Computed values

compound & space group & case & theory & remark & result \\
\hline
Ni2CuIn2 & - & (11-20) film, about 8 Å thick (on the ordered crystal's own axes) & HSE06 & - & density of states within about 0.2 eV of the Fermi level 0.447 states/eV per atom \\
(1 0 1) zinc aluminum selenide surface & #121 & d$_{slab}$ = 9.7 Å & vdW-DF2 & doubtful: it includes the strain energy of another functional's geometry & surface energy 0.6 J/m2 \\
(0 1 0) Sr$_{2}$Ag$_{2}$In surface & #15 & d$_{slab}$ = 9.1 Å & mBEEF & - & density of states within about 0.2 eV of the Fermi level 0.612 states/eV per atom \\
MgPbSSe & #187 & - & PET-OMat-S (machine-learned potential) & - & bulk modulus 55 GPa \\
(1 1 0) Ag$_{4}$Cu surface & #123 & d$_{slab}$ = 8.1 Å & HSE06 & doubtful: it includes the strain energy of another functional's geometry & surface energy 0.9 J/m2 \\
(1 1 1) Ti$_{3}$Ga surface & #221 & d$_{slab}$ = 11.5 Å & WC & - & density of states within about 0.2 eV of the Fermi level 1.445 states/eV per atom \\
BaNi2Sn2O7 & I4/mmm & neutral O vacancy (6-fold site), 24-atom cell & r2SCAN & not the ground state & density of states within about 0.4 eV of the Fermi level 0.007 states/eV per atom; net spin moment of the cell 8.001 μB; largest spin moment on one atom 1.686 μB \\
YGa$_{4}$Al & #51 & neutral aluminum interstitial, 48-atom host supercell & r2SCAN & - & density of states within about 0.4 eV of the Fermi level 0.333 states/eV per atom \\
CuBO$_{2}$ & #122 & indium dopant on a boron site, 1 out of 10 & PET-OMat-S (machine-learned potential) & - & substitution energy 2.9 eV \\
HfTiNb2Co2Si4 & Cm & - & PET-OMat-S (machine-learned potential) & - & transverse speed of sound in a polycrystal 3.548 km/s; elastic Debye temperature 482.5 K \\
Ti$_{2}$Mo$_{5}$ & #166 & - & r2SCAN & - & density of states within about 0.2 eV of the Fermi level 0.763 states/eV per atom \\
Sr$_{3}$Pd$_{4}$Sb$_{4}$ & #47 & - & r2SCAN & - & lattice constant a 4.512 Å; lattice constant b 4.631 Å; lattice constant c 13.44 Å \\
La$_{2}$Zn$_{3}$Al$_{6}$ & #189 & - & PBEsol & - & bulk modulus 79 GPa \\
Ga$_{3}$PAs$_{2}$ & #5 & - & PBEsol & - & formation energy -0.3 eV/atom \\
Be$_{12}$Mo & #139 & neutral beryllium monovacancy (14-fold site), Mo-rich environment, 52 atoms per supercell & SevenNet-0 (machine-learned potential) & - & formation energy 0.7 eV \\
(11$\bar{2}$0) ordered Cs$_{1.5}$Rb$_{1.5}$Bi surface & #156 & d$_{slab}$ = 9.7 Å & PBEsol & - & calculated band gap 0.0 eV \\